DFT results

Task: estimate the MACE-MPA-0 (machine-learned potential) result for a sulfur-for-phosphorus substitution in Sn4As3P (space group Pm-3m) (substitution level 1/4).
Answer: substitutional energy -0.92 eV